| compound | space group | case | method | remark | result |
|---|---|---|---|---|---|
| amorphous GaZnO_x (Ga/Zn = 1/5) | - | Zn atom (bonded to 4 O; 3.76 Å from the defect) at interstitial H (charge -1; as H on metal; nearest metals Zn at 1.6 Å, Zn at 1.7 Å, Zn at 2.8 Å, Zn at 3.1 Å and Zn at 3.2 Å) | HSE06 on r²SCAN geometries | such values missed their lab check; a learned potential made the glass; usually not the lowest form at this charge; includes a lasting rearrangement of the glass | ⁶⁷Zn NQCC (C_Q) 45.9 MHz |
| clean TiC(100) surface | - | ordered monolayer of the thiol C6H6S (R-SH → RS* + ½ H2, R = phenyl), 3.57 molecules per nm², 1 per cell | optB88-vdW on rev-vdW-DF2 geometries | not checked against measurements | energy change per molecule on reaction of the gas with the uncoated surface (negative if energy is released) -1.21 eV |
| bare (1̄11)-oriented monoclinic HfO₂ surface | - | one impact of a neutral 25 eV Ar atom, incident at 30° from the normal, on a line that passes 0.55 Å from Hf 1.2 Å below the top and 1.68 Å from O 0.6 Å below the top, slab at 0 K, depths below the host's highest atom, negative above it | r²SCAN molecular dynamics | one trajectory, not a mean | slab kinetic energy at 1.2 fs 0.00 eV; slab kinetic energy at 7.1 fs 0.00 eV; slab kinetic energy at 13 fs 0.00 eV; slab kinetic energy at 18.9 fs 0.02 eV; slab kinetic energy at 24.9 fs 0.25 eV; slab kinetic energy at 30.2 fs 2.68 eV |
| β-Si3N4(0001) with 6.0 NH2 and 6.0 NH per nm² | - | band of the scissor of NH2 bonded to Si (mixed with the scissor of NH2 bonded to Hf; one mode per cell) at the reacting site before the step N-Hf(NH2)(NMe2)2* + NH3 → N-Hf(NH2)2(NMe2)* + HNMe2 (earlier: Hf(NMe2)4 binds at N-H and loses NMe2 as HNMe2, then NH3 replaces the grafted group's NMe2 with NH2, releasing HNMe2), 1.5 nm² cell | r²SCAN+rVV10 | - | relative weight of the specified vibration in the band 54 % |
| gaseous Al(C5Me5)Me | - | name: methyl(pentamethylcyclopentadienyl)aluminium | binary-encounter-Bethe (BEB) theory on G0W0 levels//ωB97X-D3(BJ) | not checked against measurements | peak position of the electron-impact ionization cross section 68 eV |
| MgZnSe₂ | No. 115 | chlorine in an interstitial position (Clᵢ), an ordered alloy | DD-RSH-CAM | the guest may have taken a host atom's site | Cl–Mg nearest-neighbour bond length for charge +2 2.41 Å; Cl–Mg nearest-neighbour bond length for charge +1 2.46 Å |
| InAl₃P₄ | No. 215 | substitutional sodium on the indium site (Na_{In}), an ordered alloy | DFT (r2SCAN) | - | net atomic charge of Na from Bader analysis, defect charge state +1 0.79 e; net atomic charge of Na from Bader analysis, defect charge state 0 0.79 e; net atomic charge of Na from Bader analysis, defect charge state -1 0.79 e; net atomic charge of Na from Bader analysis, defect charge state -2 0.79 e |
| quartz (silica) | No. 154 | zirconium–boron complex (Zr_{Si}–B_{Si}), charge 0, spin 1/2, about C1 symmetry, nucleus: Si with 4 O at 1.60 to 1.61 Å, 4.3 Å from the atom with the most spin | hybrid DFT (HSE06) | the isotropic part lacks core polarization | ²⁹Si A-tensor principal component of least magnitude -0.87 MHz; ²⁹Si A-tensor principal component of second-largest magnitude -1.17 MHz; ²⁹Si A-tensor eigenvalue of greatest magnitude -1.66 MHz |
| GaAs (gallium arsenide) | - | hydrogen–nitrogen complex (Hᵢ–N_{As}), charge 0, C3v symmetry, local vibrational mode: the 2nd highest of 4, a bend or wag of H across its bond to N, 2-fold degenerate | PBEsol at r²SCAN's lattice | - | harmonic mode frequency ω (64-site supercell, Brillouin zone sampled at one point) 909 cm^-1 |
| InN (0001) surface, 2×2, In adatoms, otherwise adsorbate-free | - | neutral Sn atom on In's site, 1.30 nm² cell | HSE06-D3(BJ)//r²SCAN+rVV10 | r2SCAN+rVV10 missed its lab check; the polar slab has an unscreened field | layer-5-to-adatom-position segregation energy, negative if favored -0.52 eV; segregation energy E(adatom-bearing top-layer site) − E(atomic layer 5) -0.61 eV; segregation energy E_seg in the third atomic layer relative to the fifth (negative if favourable) -0.34 eV |
| m-zirconia | - | nitrogen–germanium complex (N_{O}–Ge_{Zr}), charge 0, spin 1/2, on the O site with 3 Zr at a mean 2.09 Å, about C1 symmetry, nucleus: Zr with 6 O at 2.05 to 2.31 Å and 1 N at 2.25 Å, 2.25 Å from the atom with the most spin | PBEsol on HSE06 geometries | this charge is never the stable one; the isotropic part is numerically unsure by about 3 MHz; the isotropic part lacks core polarization | ⁹¹Zr isotropic hyperfine coupling constant 12.1 MHz |
| CH₃CH(CH₃)OH* → CH₃C(CH₃)OH* + H* on Ir(111) with 2.5 nm⁻² of preadsorbed N,N'-dimethylacetamidinate | - | 1.61 nm² cell, Me-amd: N,N'-dimethylacetamidinate | harmonic transition-state theory on RPBE//rev-vdW-DF2 | may be too fast, as any rise to the separated fragments isn't counted; the reactant is unbound in this method, so this means little | base-10 logarithm of the forward reaction rate constant in s⁻¹ at 200 °C -3.5; base-10 logarithm of the forward reaction rate constant in s⁻¹ at 300 °C -0.8; base-10 logarithm of the forward reaction rate constant in s⁻¹ at 400 °C 1.2 |